Task: estimate the HISS result for substitutional Na in carbon (C) (Fd-3m, no. 227) (overall spin moment 0 μB when the defect charge is +1, 1 μB when it is 0, metastable arrangement when it is 0) (remark: the spin is unsure; may be a broken-symmetry spin state; such values missed their lab check).
Answer: vertical emission energy for radiative electron capture at charge state +1 3.62 eV, vertical absorption energy for exciting an electron from the defect at charge 0 to the conduction band 4.19 eV, vertical luminescence energy for valence-band hole capture, initial defect charge 0 1.83 eV and vertical photoionization energy for hole emission from charge state +1 2.39 eV

Task: estimate the DFT (r2SCAN) result for Re on Mg's site in MgO (Fm-3m) (net spin 2 μB at charge +1 and 1 μB at charge 0) (remark: such energies were too low in their lab check).
Answer: vertical emission energy for radiative electron capture at charge state +1 0.64 eV, vertical absorption energy for exciting an electron from the defect at charge 0 to the conduction band 2.99 eV, vertical luminescence energy for valence-band hole capture, initial defect charge 0 2.71 eV and vertical photoionization energy for hole emission from charge state +1 5.05 eV

Q: What does HISS give for a Cu dopant on a Sn site in rutile tin(IV) oxide (M_tot = 2 μ_B at q = -1, M_tot = 1 μ_B at q = -2) (remark: such values missed their lab check)?
A: The vertical emission energy for radiative electron capture at charge state -1 is 0.46 eV, the vertical absorption energy for exciting an electron from the defect at charge -2 to the conduction band is 2.36 eV, the vertical luminescence energy for valence-band hole capture, initial defect charge -2 is 1.69 eV and the vertical photoionization energy for hole emission from charge state -1 is 3.59 eV.

Task: estimate the hybrid DFT (HSE06) result for a complex of H at an interstitial site and a Ta dopant on a Hf site in monoclinic hafnium dioxide (P2_1/c, no. 14) (overall spin moment 0 μB when the defect charge is +2, 1 μB when it is +1, metastable arrangement when it is +1) (remark: one charge is never the lowest (negative U); the pair isn't bound at some charges; such energies were too low in their lab check).
Answer: vertical emission energy for radiative electron capture at charge state +2 0.48 eV and vertical absorption energy for exciting an electron from the defect at charge +1 to the conduction band 2.24 eV